Simulation summary

Mg₄TiSiO₈ in F4̄3m | LDA+U (remark: doubtful: it includes the strain energy of another functional's geometry) | mixing enthalpy with respect to Fd3̄m Mg₂SiO₄ and Fd3̄m Mg₂TiO₄: 14.42 meV atom⁻¹